Calculations on a surface Ir atom (bonded to 9 Ir, and to C of the adsorbate; 1.1 Å below the adsorbate-free surface's top heavy atom; one of 2 alike) beside intact adsorbed MgCp2 on Ir(111)-(2×2)-O (θ = 1/4, fcc sites) (adsorption density 0.98 nm⁻²) with r²SCAN on r²SCAN+rVV10 geometries (remark: partly dissociated, with a bond stretched by over 18%) yield an Ir Bader charge (ground state) of 0.01 e and an Ir Bader charge (core-hole state, incl. hole charge) of -0.14 e.